At the rev-vdW-DF2 level, the band of the symmetric C-H stretch of CH3 bonded to N (2 modes per cell) at the reacting site after the step SiMe3(NMe2) → SiMe3* + NMe2* on Cu(110) (clean) (cell area 1.1 nm²) (remark: not checked against measurements; the product may have lower forms) shows an IR intensity per cell from the dynamic dipole normal to the surface of 25 km/mol.
According to PBEsol, the band of the bend of CH bonded to two C (the 3rd highest in wavenumber of 9 such; 2 modes per cell) at the reacting site after the step Si-H* + SiPh(OMe)3 → Si-SiPh(OMe)2* + MeOH on hydrogen-terminated silicon (100)-(2×1) with one hydrogen atom at each end of every dimer (cell area 1.2 nm²) (remark: not checked against measurements; the product may have lower forms; rough, from few k-points) has an IR intensity per cell summed over both in-plane directions of 10 km/mol.
At the rev-vdW-DF2 level, the band of the O-H stretch of weakly hydrogen-bonded OH bonded to Si (mixed with the O-H stretch of OH bonded to Si; one mode per cell) at the reacting site after the step B-O-H* + HfCl4 → B-O-HfCl3* + HCl (earlier: BCl3 binds at O-H and loses Cl as HCl, then H2O replaces the grafted group's Cl with OH, releasing HCl (twice)) on (101) surface of α-cristobalite SiO2 with 4.9 Q³ silanols/nm² (cell area 1.6 nm²) (remark: not checked against measurements; the product may have lower forms) shows an IR intensity per cell from the dynamic dipole normal to the surface of 0.8 km/mol.
At the r2SCAN+rVV10 level, the band of the skeletal bend at OH bonded to Ga and In (mixed with the skeletal bend at C bonded to three C and N; In-O stretch of OH bonded to Ga and In; one mode per cell) at the reacting site before the step O-SiH2(NHtBu)* + H2O → O-SiH2(OH)* + tBuNH2 (earlier: SiH2(NHtBu)2 binds at O-H and loses NHtBu as tBuNH2) on amorphous InGaZnO4 slab bearing 6.9 OH per square nanometer of surface (cell area 1.2 nm²) (remark: not checked against measurements; one small patch, and a learned potential made the glass; less sure, as it couples to atoms that were held) shows an IR intensity per cell from the dynamic dipole normal to the surface of 0.1 km/mol.
According to PBEsol, the band of the bend of OH bonded to two Zr (the higher in wavenumber of 2 such; one mode per cell) at the reacting site before the step O-HfCl3* + H2O → O-HfCl2(OH)* + HCl (earlier: HfCl4 binds at O-H and loses Cl as HCl) on hydroxylated monoclinic ZrO2(-111) slab carrying 4.5 bridging OH groups per square nanometer (cell area 1.3 nm²) (remark: not checked against measurements) has an IR intensity per cell from the dynamic dipole normal to the surface of 0.3 km/mol.
At the r2SCAN+rVV10 level, the band of the antisymmetric deformation of CH3 bonded to Si (6 modes per cell) at the reacting site after the step Ge-H* + SiMe3(NMe2) → Ge-SiMe3* + HNMe2 on Ge(111) slab with a single H atom adsorbed on every top-layer atom (cell area 1.2 nm²) (remark: not checked against measurements; the product may have lower forms) shows an IR intensity per cell from the dynamic dipole normal to the surface of 3.8 km/mol.
At the rev-vdW-DF2 level, the band of the skeletal bend at N bonded to two C and two Ir (mixed with the rock of CH3 bonded to N; the higher in wavenumber of 2 such; one mode per cell) at the reacting site after the step SiMe3* → SiMe2* + Me* (earlier: SiMe3(NMe2) dissociates at its bond to NMe2) on Ir(111) (clean) (cell area 1.0 nm²) (remark: not checked against measurements; the product may have lower forms) shows an IR intensity per cell from the dynamic dipole normal to the surface of 0.0 km/mol.
At the PBEsol level, the band of the O-H stretch of OH bonded to three Mg (9 modes per cell) at the reacting site before the step O-H* + Hf(NMe2)4 → O-Hf(NMe2)3* + HNMe2 on MgO(111) with a bridging OH density of 13.1 nm⁻² (cell area 0.9 nm²) (remark: not checked against measurements) shows an IR intensity per cell from the dynamic dipole normal to the surface of 20 km/mol.
According to PBEsol, the band of the Mo-O stretch of O bonded to Mo (one mode per cell) at the reacting site before the step O-H* + O-MoO2Cl* → (O)2MoO2* + HCl (earlier: MoO2Cl2 binds at O-H and loses Cl as HCl) on hydroxylated monoclinic HfO2(001) slab carrying 7.6 bridging OH groups per square nanometer (cell area 1.1 nm²) (remark: not checked against measurements) has an IR intensity per cell from the dynamic dipole normal to the surface of 72 km/mol.
According to PBEsol, the band of the C-H stretch of CH bonded to two C and Ru (5 modes per cell) at the reacting site after the step N-H* + RuCp2 → N-Ru(C5H5)* + CpH on β-Si3N4(0001) with 6.0 NH2 and 6.0 NH per nm² (1.5 nm² cell) (remark: not checked against measurements; the product may have lower forms; rough, from few k-points) has an IR intensity per cell summed over both in-plane directions of 23 km/mol.
At the PBEsol level, the band of the O-H stretch of OH bonded to three La (2 modes per cell) at the reacting site before the step O-H* + SiMe3(NMe2) → O-SiMe3* + HNMe2 on hydroxylated hexagonal La2O3(0001) surface with 10.0 OH/nm² (cell area 1.2 nm²) (remark: not checked against measurements; one of several forms of this termination) shows an IR intensity per cell from the dynamic dipole normal to the surface of 14 km/mol.
According to rev-vdW-DF2, the band of the rock of CH2 bonded to N and Ru (mixed with the twist of CH2 bonded to N and Ru; one mode per cell) at the reacting site after the step NMe2* → MeN=CH2* + H* (earlier: NMe2 is adsorbed alone) on Ru(0001) (clean) (cell area 1.0 nm²) (remark: not checked against measurements; the product may have lower forms) has an IR intensity per cell from the dynamic dipole normal to the surface of 0.0 km/mol.
At the PBEsol level, the band of the O-H stretch of OH bonded to two Al (the lower in wavenumber of 2 such; one mode per cell) at the reacting site before the step O-H* + SiPh(OMe)3 → O-SiPh(OMe)2* + MeOH on hydroxyl-covered (0001) face of alpha-Al2O3 with 15.3 bridged OH groups/nm² (cell area 1.4 nm²) (remark: not checked against measurements; rough, from few k-points) shows an IR intensity per cell summed over both in-plane directions of 27 km/mol.
According to rev-vdW-DF2, the band of the antisymmetric deformation of CH3 bonded to O (2 modes per cell) at the reacting site before the step OMe* → O* + CH3* (earlier: OMe is adsorbed alone) on Rh(111) (clean) (cell area 1.0 nm²) (remark: not checked against measurements) has an IR intensity per cell from the dynamic dipole normal to the surface of 0.0 km/mol.
According to rev-vdW-DF2, the band of the bend of NH bonded to Al and Hf (mixed with the bend of NH bonded to three Al; the higher in wavenumber of 2 such; one mode per cell) at the reacting site before the step N-H* + N-Hf(NH2)3* → (N)2Hf(NH2)2* + NH3 (earlier: HfCl4 binds at N-H and loses Cl as HCl, then NH3 replaces the grafted group's Cl with NH2, releasing HCl (three times)) on AlN(10-10) with 1 ML NH2 atop surface Al and 1 ML H atop surface N (one per site) (cell area 0.9 nm²) (remark: not checked against measurements) has an IR intensity per cell from the dynamic dipole normal to the surface of 72 km/mol.
According to r2SCAN+rVV10, the band of the torsion of CH3 bonded to N (one mode per cell) at the reacting site after the step SiMe3* → SiMe2* + Me* (earlier: SiMe3(NMe2) dissociates at its bond to NMe2) on Al(111) (clean) (cell area 1.1 nm²) (remark: not checked against measurements; the product may have lower forms) has an IR intensity per cell from the dynamic dipole normal to the surface of 0.2 km/mol.